Simulation summary

amorphous InGaZnO4 with a low mass density of 5.53 g cm⁻³, In atom (with a share of the trapped electrons; neighbours O at 2.04, 2.10, 2.29 and 2.37 Å; nearest metal Ga at 2.59 Å; 1.54 Å from the defect) at an O vacancy (charge 0; the missing O was bonded to 3 In and 1 Ga; nearest metals In at 1.5 Å, Ga at 1.8 Å, In at 2.6 Å, In at 2.7 Å and Ga at 3.2 Å); HSE06 on r2SCAN geometries (remark: such values missed their lab check, which had only other elements; a learned potential made the glass; includes a lasting rearrangement of the glass); C_Q(¹¹⁵In) 232 MHz; quadrupolar asymmetry parameter ηQ 0.79
gas-phase reaction BaH2 → BaH + H; r2SCAN-D4//PBE0-D3(BJ) (remark: not checked against measurements); BDE at 298 K 239.8 kJ mol⁻¹
CHCHCH adsorbed on Cu(111); rev-vdW-DF2; q_Bader(ads) -0.79 e; adsorption-induced work function shift Δφ for a surface area of 0.9 nm² per adsorbate -0.42 eV; highest harmonic wavenumber of the adsorbate 2966 cm-1
intermetallic Ni3Al (Pm-3m), migration of the B interstitial, under 1 bar each of B2H6 and H2, as if the solution stayed dilute and no compound formed; r2SCAN + harmonic transition-state theory (remark: not checked against measurements; run without spin, though r2SCAN would give the crystal moments; beyond the dilute limit, so only a formal value); log₁₀ of the permeability Φ (atoms m⁻¹ s⁻¹) at 100 °C 6.6; log₁₀ of the permeability Φ (atoms m⁻¹ s⁻¹) at 400 °C 16.1; log₁₀ of the permeability Φ (atoms m⁻¹ s⁻¹) at 800 °C 20.7
CH3NCC(CH2)O on Ni-terminated delta-Ni2Si(100) (axes b < a < c); rev-vdW-DF2; nearest surface Ni distance from adsorbate C 1.91 angstrom; nearest surface Si distance from adsorbate O 1.77 angstrom; nearest surface Si distance from adsorbate N 1.84 angstrom; nearest surface Ni distance from adsorbate N 2.11 angstrom; longest C-C bond length in the adsorbate 1.47 angstrom; adsorbate C–O bond length 1.39 angstrom
a Si dangling bond (backed by two Si and one O) near the interface of Al2O3/SiO2 on Si(001), 0.6 Å into the Si from interface 1, the upper (001) face of Si against SiO2; HSE06 (remark: one site in one model; this method failed its lab check); vertical CTL (+1 → 0) referenced to the Si VBM 0.70 eV; reorganization energy in the final charge state, q = +1 → 0 0.50 eV; mass-weighted displacement ΔQ between charge states +1 and 0 3.0 amu^½ Å
the gas-phase dissociative ionization e⁻ + RuCp → Ru + Cp⁺ + 2 e⁻; PBE0-D3(BJ)//ωB97X-D3(BJ) (remark: not checked against measurements; an atom's spin-orbit lowering may be too small); thermochemical threshold Eth(0 K) 11.33 eV
clean tungsten (110) surface, methoxo(methyl)bis(methylcyclopentadienyl)hafnium adsorbed on a full inhibitor layer of 3-hexyne (bound by hexyne → C6H9* + ½ H2; 3.4 per nm²), 1.48 nm² cell; transition-state theory on rev-vdW-DF2//r2SCAN+rVV10 (remark: not checked against measurements; with estimated vibrations); base-10 logarithm of the rate constant for desorption of the intact molecule in s⁻¹ at 150 °C 12.6
Pb2ZrTiO6 (lead zirconium titanium oxide) (R3m), Nb atom occupying a Zr lattice site, with the pure elements as reservoirs; r2SCAN with HSE06 band edges (remark: not checked against measurements); formation energy for EF in the middle of the band gap 1.30 eV; favored charge state for the Fermi level at the gap center 1 e
[Pt(C6H5N3)(H2O)3]²⁺ complex in water, square planar, singlet, ligand bound by 1 ring N, protonated at ring N; ligand, in any protonation state: benzotriazole; B3LYP-D4/C-PCM with no outer waters; bond length r(O-H) at the H bearing the most positive charge 0.976 angstrom; ZPVE 490.7 kJ mol⁻¹; CN(Pt) 4
amorphous SiO2 bearing 4.1 OH groups per square nanometer, O atom (in a molecule with no bond to the surface; bonded to H and C; accepting an H bond from O, donating an H bond to O) of intact adsorbed BuOH, coverage 0.69 per nm²; r2SCAN ΔSCF on r2SCAN+rVV10 geometries (remark: not checked against measurements; one small patch, and a learned potential made the glass; the surface is metastable, as it has a lower form); core-level O 1s binding-energy shift (relative to O bonded to H and C in gaseous BuOH) -0.18 eV; initial-state part of the O 1s shift (relative to O bonded to H and C in gaseous BuOH) 0.97 eV; final-state (screening) part of the O 1s shift (relative to O bonded to H and C in gaseous BuOH) -1.15 eV
molybdenite (MoS2) (P63/mmc), interstitial Ru atom; HSE06 (remark: a lower state may be missing; a further charge may be stable; this method missed its lab check); maximum stable charge state 2 e
Td-NbIrTe4 (Pmn21), r2SCAN structure, axes a < b < c; r2SCAN+SOC (remark: without dispersion, so weakly bound layers or chains may lie too far apart; its Fermi surface is small, so slight doping could change this greatly); product of bulk resistivity and electron mean free path for current along a, with constant mean free path 93.6 ×10⁻¹⁶ Ω m²; b-axis ρ₀λ figure of merit in the constant-mean-free-path approximation 803 ×10⁻¹⁶ Ω m²; resistivity–mean free path product for transport along c, constant-λ approximation 290 ×10⁻¹⁶ Ω m²; ρλ product (constant mean free path, from the direction-averaged conductivity) 195 ×10⁻¹⁶ Ω m²
non-crystalline In-Ga oxide of metal composition In:Ga = 1:2, Ga atom (bonded to 4 O; 3.80 Å from the defect) at an O vacancy (charge 0; the missing O was bonded to 1 In and 2 Ga; nearest metals Ga at 1.6 Å, Ga at 1.8 Å, In at 2.2 Å, Ga at 3.2 Å and Ga at 3.5 Å); r²SCAN (remark: not checked against measurements; a learned potential made the glass; with the core hole its sign may differ); initial-state gallium 1s core-electron binding energy minus its mean value in the film without defects 0.38 eV; initial-state Ga 1s core-level shift (CLS) from the same atom's binding energy in the pristine structure 0.20 eV
Σ3 (110) twist grain boundary in CsCl-type RuAl; r²SCAN; shortest Al-Al contact 2.74 angstrom; shortest Al–Ru interatomic distance 2.51 angstrom; shortest Ru-Ru contact 2.55 angstrom
amorphous Ga2O3, Ga atom (neighbours O at 1.82, 1.84, 1.88 and 1.88 Å; nearest metal Ga at 3.11 Å; 4.18 Å from the defect) at an O vacancy (charge +1; the missing O was bonded to 3 Ga; nearest metals Ga at 1.7 Å, Ga at 2.5 Å, Ga at 2.6 Å, Ga at 3.6 Å and Ga at 3.6 Å); r²SCAN (remark: not checked against measurements; a learned potential made the glass; this method's Ga and In couplings were 30 to 70% too small in two measured radicals; the isotropic part lacks core polarization; this form is never the stable one in HSE06); ⁶⁹Ga isotropic hyperfine coupling constant 83.0 MHz; principal ⁶⁹Ga hyperfine coupling constant of smallest magnitude 80.2 MHz; ⁶⁹Ga hyperfine principal value (intermediate in magnitude) 80.6 MHz; largest-magnitude principal component of the gallium-69 hyperfine interaction 88.3 MHz
a-Nb2O5, one He atom, at one cell's lowest site, centred 2.95 Å from the nearest atom of the undisturbed glass, closest contact He to O 2.95 Å, at rest; r2SCAN+rVV10 (remark: a learned potential made the glass); maximum guest harmonic frequency in the frozen-host approximation 130 cm-1; 2nd largest harmonic wavenumber of the guest species with the host immobilized 100 cm-1
pair of neutral As and Tc atoms in vacuum, lowest electronic state found, head-on collision, by centre-of-mass energy; scalar-relativistic ωB97M-V (remark: not checked against measurements); internuclear separation at closest approach for E = 1 eV 1.784 angstrom; internuclear separation at closest approach for E = 3 eV 1.708 angstrom; internuclear separation at closest approach for E = 10 eV 1.560 angstrom; internuclear separation at closest approach for E = 30 eV 1.362 angstrom; internuclear separation at closest approach for E = 100 eV 1.106 angstrom; internuclear separation at closest approach for E = 300 eV 0.862 angstrom
gaseous Al(SiF2CH3)(CH3)Cl; ωB97X-D3(BJ); electric dipole magnitude 0.70 D
the aqueous cleavage of the Ga-P bond of Ga(OH)2(H2O)-PH2 (a cluster model of GaP) by OH⁻, 4 further explicit waters, etchant at 1 mol/L, hydrolysis; LC-ωPBE-D3(BJ)/SMD//B3LYP-D4 (remark: this method missed its lab check; in ωB97M-V/SMD it lies below a neighboring minimum, so is no barrier from that side; includes the metal's uptake of water; the metal may hold too few waters); ΔG of TS2 vs. separated reactants (H transfer, 25 °C) 19.0 kJ mol⁻¹
gaseous AlH2(SiMe3), name: dihydrido(trimethylsilyl)aluminium; binary-encounter-Bethe (BEB) theory on Hartree-Fock orbitals with an ωB97M-V threshold (remark: not checked against measurements); maximum total electron ionization cross section σ_max 16.3 Å²; electron energy E_max at peak ionization cross section 64 eV
electron-induced dipolar dissociation of gaseous TaHF2 into H⁻ and TaF2⁺; B2GP-PLYP-D3(BJ)//ωB97X-D3(BJ) (remark: not checked against measurements; a ground state's spin is unsure); thermochemical threshold Eth(0 K) 10.63 eV
NH2- and NH-covered beta-phase Si3N4(0001) (6.0 and 6.0 per nm², respectively), N atom (in C8H24N4Ta; bonded to 2 C and Ta; accepting an H bond from N; one of 4 alike) of the adsorbed product of the step N-H* + Ta(NMe2)5 → N-Ta(NMe2)4* + HNMe2, coverage 0.67 per nm²; HSE06 ΔSCF on r2SCAN+rVV10 geometries (remark: not checked against measurements; the product may have lower forms); core-level N 1s binding-energy shift (relative to N bonded to 2 C and Ta in gaseous Ta(NMe2)5, the mean over its unlike such atoms) -1.23 eV
amorphous multicomponent oxide with In, Ga and Zn cations in a mole ratio of 1:3:6, Zn atom (bonded to 4 O at 1.92 to 2.04 Å), defect-free, quenched sample 1; r²SCAN (remark: such values missed their lab check; a learned potential made the glass); ⁶⁷Zn NMR quadrupolar coupling parameter C_Q 21.8 MHz; quadrupolar asymmetry parameter ηQ 0.76